Simulation summary

Calculations on an ordered monolayer of the sulfonic acid C4H10O3S (R-SO3H → RSO3* + ½ H2, R = butyl) on adsorbate-free Ag(111) surface (3.97 molecules per nm², 2 per cell) with r2SCAN+rVV10 on rev-vdW-DF2 geometries (remark: this kind of calculation missed its lab check; such changes were mostly too negative) yield a coating-induced work function change of 0.06 eV.
With r2SCAN with HSE06 band edges, we obtain for Pd at the Zn position in Zn4SeS3 (space group P-43m) (an ordered alloy, with the pure elements as reservoirs) (remark: not checked against measurements) an energy of defect formation with the Fermi level at the gap centre of 2.68 eV and a preferred defect charge q with the electron chemical potential at mid-gap of 0.00 e.
With r2SCAN on HSE06 geometries, we obtain for Re at the Ga position in wurtzite GaN (space group P6_3mc) (charge +2, spin 1, about C3v symmetry, nucleus: N with 4 Ga at 1.93 to 1.96 Å, 4.95 Å from the atom with the most spin, mean of 3 alike) an e²Qq/h (¹⁴N) of 0.34 MHz and a spin density integrated over the atom's Voronoi cell of 0.005 electrons.
Calculations on the aqueous half-reaction [Ni(H2O2)(O2)(H2O)4]⁺ + e⁻ ⇌ [Ni(HO2)2(H2O)4] (ligand, in any protonation state: peroxide) with PBE0-D3(BJ)/SMD//B3LYP-D4 with 12 explicit outer waters (remark: the method's mean absolute error on like measurements is 0.19 V; a ligand is largely a radical, so the oxidation state is only formal) yield a standard electrode potential relative to the standard hydrogen electrode (SHE) of 0.60 V.
With a mean-field microkinetic model on r2SCAN+rVV10//rev-vdW-DF2 (worse than guessing on published processes), we obtain for the ABC-type HfBr4/SiH4/H2 thermal ALD process for HfSi on Si-terminated HfSi(210) (axes b < c < a) (doses: 10 Pa for 2 s then 100 Pa for 10 s then 100 Pa for 10 s, with 5 s purges) (remark: this model missed its lab check; no growth of HfSi; that may be false, as this functional puts deposition too far uphill) a net GPC (Hf, 400 °C) of 0.00 atoms/nm² and a net GPC (Si, 400 °C) of 0.00 atoms/nm².
With hybrid DFT (HSE06), we obtain for Sn_Ga near the a-Al2O3/a-InGaZnO4 interface (0.4 Å into the amorphous InGaZnO4 from interface 2, at a site bonded to 5 O) (remark: one site in one model; shallow levels aren't counted) a lowest-formation-energy charge state across the whole amorphous InGaZnO4 band gap of 1 e.
Calculations on the reaction Rh(cod)(Cp)* → Rh(cyclo[CCH2CH2CHCHCH2CH2CH])(Cp)* + H* on Rh(211) precovered with 7.9 O per nm² (1.78 nm² cell, cod: 1,5-cyclooctadiene) with harmonic transition-state theory on RPBE//rev-vdW-DF2 (remark: the barrier may be too high, as the path starts above the reactants' lowest state; the layer rearranges into a higher form than its reference, and a lower one may exist; may be too fast, as any rise to the separated fragments isn't counted) yield a log10 γ (reaction probability per gas-phase collision with the surface, no blocking by the layer, 300 °C) of -33.0.
With DFT (r2SCAN), we obtain for a Ga dangling bond back-bonded to three N atoms near the Al2O3/Al0.25Ga0.75N(0001) interface (0.9 Å into the Al0.25Ga0.75N from interface 1, the Ga face, (0001), of Al0.25Ga0.75N against Al2O3, total charge 0, reaction: Ga-H → bare Ga + H on a nearby anion) (remark: one path at one site in one model; only H's modes are counted; not checked against measurements) a zero-point vibrational energy (ZPVE) correction to the forward barrier height, with H of -0.045 eV, a zero-point energy correction to the forward activation energy, with deuterium of -0.032 eV, a ZPE correction to the reverse activation energy (H) of -0.130 eV, a zero-point vibrational energy correction to the reverse activation barrier, deuterium isotope of -0.092 eV, a ZPE correction to the reaction energy (H) of 0.085 eV and a ZPE correction to the reaction energy (D) of 0.060 eV.